Compound	Space group	Case	Method	Remark	Result
amorphous In-Ga-Zn-O (In:Ga:Zn = 2:2:1)	-	O atom (bonded to 2 In and 2 Ga at 1.80 to 2.29 Å), defect-free, quenched sample 4	r2SCAN with semicore states	such values missed their lab check; a learned potential made the glass	NQCC C_Q for ¹⁷O -3.70 MHz
amorphous InGaZnO4 of low density (4.75 g/cm³)	-	In atom (neighbours O at 2.03, 2.04, 2.20 and 2.22 Å; nearest metal In at 3.27 Å; 2.3 Å from the defect) at an O vacancy (charge +2; the missing O was bonded to 3 In; nearest metals In at 2.2 Å, In at 2.3 Å, In at 2.6 Å, Ga at 3.3 Å and Zn at 3.7 Å)	HSE06 ΔSCF on r2SCAN geometries	not checked against measurements; a learned potential made the glass; includes a lasting rearrangement of the glass; without the cell's charged background, about 0.2 eV higher per unit of positive charge	In 3d core-level binding energy shift relative to the In average in the defect-free film 1.14 eV
amorphous SiO2 surface with 4.1 OH nm⁻²	-	etch step (*O)2SiF2 + HF(g) → (*O)SiF3 + *OH (HF breaking the Si-O back bond, with a neighbouring group of the surface as the proton's relay; once the site has reacted with 1 HF), at a site where one Si atom starts bonded to F at 1.57, F at 1.57, O at 1.61, O at 1.61 Å, 1.45 nm² cell	rev-vdW-DF2//r2SCAN+rVV10	not checked against measurements; one patch of a glass that a learned potential made; one site of one small amorphous model; the surface is metastable, as it has a lower form	adsorption energy E_ads prior to reaction, with negative values for exothermic adsorption -0.73 eV; reaction energy from the separated reactants to the product -0.52 eV
amorphous Al2O3 with 7.2 OH per nm²	-	N atom (bonded to 2 C and Si, and to Al of the surface) of intact adsorbed SiH(NMe2)3, coverage 0.90 per nm²	HSE06 ΔSCF on r2SCAN+rVV10 geometries	not checked against measurements; one small patch, and a learned potential made the glass; the surface is metastable, as it has a lower form	N 1s binding energy shift with respect to N bound to 2 C and one Si in gaseous tris(dimethylamino)silane 1.26 eV
CCHCHCHCCHC(a) → CCHCHCHC(a) + CHC(a) on the nickel (111) surface	-	-	harmonic transition-state theory on r2SCAN+rVV10//rev-vdW-DF2	the same calculation in rev-vdW-DF2 missed its lab check on barriers	200 °C forward rate constant, log10(k/s⁻¹) 3.4; 300 °C forward rate constant, log10(k/s⁻¹) 5.2; 400 °C forward rate constant, log10(k/s⁻¹) 6.5; log₁₀(k_−1/s⁻¹), reverse step, per site with θ = 1 for each reacting adsorbate, T = 300 °C 3.1
substrate-free HfO2 film 5 cation layers thick, cut parallel to the (101) plane of the tetragonal P42/nmc crystal	-	indexed on a 3.6 × 3.6 × 5.2 Å cell, bare	r2SCAN+rVV10	not checked against measurements; it may have no barrier to the lower form; only metastable; the k-mesh can miss a band edge	electron affinity from the bulk CBM, averaged over both surfaces 2.50 eV
gas-phase dissociative ionization e⁻ + StBu → (CH3)2CS + CH3⁺ + 2 e⁻	-	parent molecule: tert-butanethiyl radical	PBE0-D3(BJ)//ωB97X-D3(BJ)	not checked against measurements	reaction threshold energy from thermochemistry at 0 K 11.40 eV
the reaction CH3CHC(C)O* → CH2CHC(C)O* + H* on Ru(10-15)	-	-	r2SCAN+rVV10//rev-vdW-DF2	not checked against measurements	energy change of the surface reaction, each species adsorbed on its own -0.35 eV
Ir(C2H4)2(a) → Ir(C2H4)(a) + C2H4(a) on the iridium (111) surface	-	-	harmonic transition-state theory on rev-vdW-DF2	this method missed its lab check on barriers	200 °C forward rate constant, log10(k/s⁻¹) 10.0; 300 °C forward rate constant, log10(k/s⁻¹) 10.4; 400 °C forward rate constant, log10(k/s⁻¹) 10.7; log₁₀(k_−1/s⁻¹), reverse step, per site with θ = 1 for each reacting adsorbate, T = 300 °C 8.3
β-phase ZrF4(100) with a single added ZrF4 unit	-	reaction ZrCl* + 3 F* → ZrF3Cl(g) at the added Zr atom (originally bonded to 6 F), 1.54 nm² cell	HSE06-D3(BJ)//r2SCAN+rVV10	not checked against measurements	E_des(etch product) 1.58 eV
outward diffusive transport of nitrogen at the aluminum termination of θ-CuAl2(001)	-	the most weakly bound atom of an adsorbed layer of 5.5 N atoms/nm² (4 per cell), with the others left on the surface, from its most stable site up to 2.15 Å deep to that on the surface	r2SCAN+rVV10 + harmonic transition-state theory on rescaled rev-vdW-DF2 geometries and vibrations	not checked against measurements; a whole plane shifted sideways, so it may depend on the slab's size; the saddle leads to a state with a displaced host atom	base-10 logarithm of the rate constant in s⁻¹ at 200 °C 2.5; base-10 logarithm of the rate constant in s⁻¹ at 300 °C 4.4; base-10 logarithm of the rate constant in s⁻¹ at 400 °C 5.7
C-type O3Sc2	-	N replacing O next to Mg replacing Sc (N(O)–Mg(Sc)), charge +2, C1 symmetry, atom: the defect's Mg, with 5 O and 1 N as neighbours	r2SCAN	-	ω_E (stiffest axis, all other atoms clamped) 429 cm⁻¹; middle principal Einstein frequency of the atom with the rest of the lattice held fixed 359 cm⁻¹; ν̃_E (softest axis, all other atoms fixed) 350 cm⁻¹
amorphous In-Ga-Zn-O (In:Ga:Zn = 4:1:1)	-	O atom (bonded to 3 In; 3.25 Å from the defect) at an O vacancy holding one H (charge -1; as H on metal; the missing O was bonded to 1 In and 2 Ga; nearest metals Zn at 1.7 Å, In at 1.8 Å, In at 2.3 Å, In at 2.4 Å and Ga at 3.5 Å)	r2SCAN	not checked against measurements; a learned potential made the glass; metals trap two of the electrons, and in HSE06 such forms are almost never as stable as charge +1; without the cell's charged background, about 0.2 eV higher per unit of positive charge; with the core hole its sign may differ	initial-state contribution to the O 1s binding energy shift from the average over O atoms in the defect-free film 0.01 eV; initial-state O 1s core-level binding energy shift relative to the same atom in the defect-free structure -0.14 eV
otherwise H-terminated Si(001)-2×1	-	band of the twist of SiH2 bonded to C and Cl (one mode per cell) at the reacting site after the step SiH2Cl2(g) → SiH2Cl* + Cl* (at the two atoms of one dimer (bare Si and bare C)), 2.4 nm² cell	r2SCAN+rVV10	the product may have lower forms	vibrational frequency in the harmonic approximation 770 cm⁻¹; vibrational wavenumber in the harmonic approximation with hydrogen exchanged for deuterium 534 cm⁻¹
MoP	#187	substrate-free layer, 1.12 nm thick, parallel to the (10-10) plane, 8 atomic layers, unlike faces with the top one P-terminated, with 9.7 Cl atoms/nm² adsorbed in an ordered layer on the top face, 300 K, current along [0001]	RPBE on rescaled r2SCAN geometries	not checked against measurements; the adsorbed atoms are so close that they probably repel and overlap	G_ball/W 7.17 G₀/nm; G_ballistic/A 0.492 ×10¹⁵ S/m²; area-normalized ballistic conductance relative to bulk 0.668; (σ/τ)/(σ/τ)_bulk at equal constant τ 0.381; fraction of the adsorbate-free film's ballistic conductance along the same lattice direction 0.849
amorphous Si3N4 surface with 4.3 NH2 nm⁻² and 4.3 NH nm⁻²	-	MoCl5 adsorbed on a full inhibitor layer of hexafluoroacetylacetone (enol) (bound by Hhfac + NH2* → C5HO2F6* + NH3; 1.7 per nm²), 1.16 nm² cell	optB88-vdW//r2SCAN+rVV10	not checked against measurements; one patch of a glass that a learned potential made; the slab has a lower form	molecular ΔE_ads (negative for binding) -0.80 eV